Simulation summary

- NbHfN2 (space group P-6m2), +1.5% (0001) biaxial strain: DFT (PBE) N(E) within ~0.2 eV of EF 0.406 states/eV per atom, ⟨vF⟩ 4.268 10⁵ m/s, strain energy Es 9.433 meV atom⁻¹, avg. in-plane stress (+ = tension) 8.718 GPa
- Sn3Cu (space group C2/m): DFT (PBE) N(E) within ~0.2 eV of EF 0.449 states/eV per atom